Simulation summary

With LDA, we obtain for Mn at the Σ3 (112)[1-10] symmetric tilt grain boundary in fcc Cu (substituting for Cu, 1.6 solute atoms per nm²) a manganese solute magnetic moment of 3.54 μB.